DFT results

CsCe2AgS5 [I4/mcm, No. 140]
functional: r2SCAN+rVV10
first-neighbor distance r(Ag–S): 2.52 Å
first-neighbor distance r(Ce–S): 2.69 Å
first-neighbor distance r(Cs–S): 3.57 Å

TlMnScTe3 [Cmcm, No. 63]
functional: r2SCAN+rVV10 shifted to the HSE06 gap
computed offset of the absorption onset above the band gap: 0.25 eV
threshold energy for direct absorption of 10 per micrometer: 2.16 eV
optical absorption coefficient for vertical transitions at a wavelength of 589 nm: 7.2 per μm
theoretical maximum power conversion efficiency of a 0.5 μm thick solar cell from direct absorption: 21.4 %